## MgZnGeO4 (Cmc21)
DFT (r2SCAN) results
effective mass of electrons: 0.29 mₑ

## CNNaO (R3m, rhombohedral)
DFT (LDA) results
directionally averaged hole effective mass (harmonic mean): 2.318 mₑ